## RhAl [Pm-3m], on the lattice of NiAl
LDA results
remark: without LO-TO splitting
highest-frequency Γ mode without LO–TO splitting: 375 1/cm

## In8As5Sb3 [Pm, no. 6], (100) plane strained biaxially by +1.5%
PBE results
lattice parameter a: 8.927 angstrom
lattice parameter b: 4.565 angstrom
unit cell dimension c: 12.88 angstrom
density: 5.245 g/cm^3
⟨dNN⟩: 2.726 angstrom
minimum first-shell coordination distance d_min of In: 2.673 angstrom

## DyMnC4 [Pbam]
PBE results
lattice parameter a: 6.845 angstrom
lattice parameter b: 9.813 angstrom
unit cell dimension c: 3.296 angstrom

## MoWS2Se2 [P-6m2]
LDA results
CBM effective mass: 0.48 m_0

## La3Ga5MnO14 [P321, no. 150]
r²SCAN results
net magnetization: 0.1 Bohr magnetons per atom

## KBiTi2O6 [Amm2, no. 38]
RPBE results
theoretical band gap: 2.6 eV
experiment: K0.5Bi0.5TiO3 (alloy, P4mm): optical gap = 3.01 eV (ceramic, direct, UV-visible)

## nisbite (NiSb2), (010) plane strained biaxially by -1.6%
r²SCAN results
lowest zone-center optical phonon frequency (negative if imaginary): 92.10 1/cm

## YInN2 [P21/m, no. 11], (010) plane strained biaxially by +1.5%
SevenNet-0+D3(BJ) (machine-learned potential) results
strain energy per atom: 5.173 meV per atom
⟨σ∥⟩ (tension positive): 3.964 GPa

## InAlAsSb [R3m, no. 160], [0001]–[11-20] shear strain: +6.75%
PBEsol results
⟨dNN⟩: 2.602 angstrom
minimum first-shell coordination distance d_min of Al: 2.556 angstrom
maximum distance from Al to its first-shell neighbors: 2.660 angstrom

## Cd2Zn2SeTe3 [R3m]
PBE results
cell volume per atom: 31 Å³/atom

## cubic LaAlO3 [Pm-3m, no. 221], -3% [110] uniaxial strain
PBE+D4 results
remark: doubtful
harmonic average of the effective mass of holes over crystal directions: 0.913 m_0

## Sn5Si9 [R3m, no. 160]
GFN1-xTB (tight binding) results
cell volume per atom: 25 Å³/atom

## LaBiAl2O6 [P-3m1]
PBE results
theoretical smallest direct gap: 2.599 eV

## CaSrO4 [I422, no. 97], -1.5% [001] uniaxial strain
HSE06@PBE results
theoretical smallest direct gap: 5.342 eV

## Pb4SSeTe2 [P2/m, no. 10], [100]–[010] shear strain: +1.8%
HSE03 results
theoretical band gap: 0.9 eV

## Ba2ScTaO6 [P4/mmm, no. 123]
LAK results
E_form: -3.5 eV/atom

## CdZnO2 [R3m], -0.5% biaxial strain in the (0001) plane
PBEsol results
lattice parameter a: 3.338 angstrom
unit cell dimension c: 17.04 angstrom
density: 6.358 g/cm^3
⟨dNN⟩: 2.010 angstrom
minimum first-shell coordination distance d_min of Cd: 2.153 angstrom
maximum distance from Cd to its first-shell neighbors: 2.177 angstrom

## SrCaZr2O6 [P4/mmm, no. 123]
HSE06 results
theoretical smallest direct gap: 5.299 eV

## VZn2Al [P4/mmm, no. 123], (100)-plane biaxial strain: -3%, cell clamped out of plane
PBE results
remark: without LO-TO splitting
highest-frequency Γ mode without LO–TO splitting: 363 1/cm

## Y3ScO6 [R3, no. 146]
MACE-MPA-0 (machine-learned potential) results
cell volume per atom: 14 Å³/atom

## zinc-blende SiGe [F-43m], -2% uniaxial strain along [111]
Tersoff (force field) results
strain energy per atom: 4.455 meV per atom
uniaxial stress σ (positive in tension): -3.359 GPa

## WPt3 [I4/mmm, no. 139], (001) plane strained biaxially by -2.25%
EAM (force field) results
remark: without LO-TO splitting
highest-frequency Γ mode without LO–TO splitting: 154 1/cm

## orthorhombic BaTiO3, +2% [010] uniaxial strain
SevenNet-0 (machine-learned potential) results
strain energy per atom: 2.130 meV per atom
uniaxial stress σ (positive in tension): 2.394 GPa

## Al2Te3 [R-3c, no. 167]
LDA results
cell volume per atom: 26 Å³/atom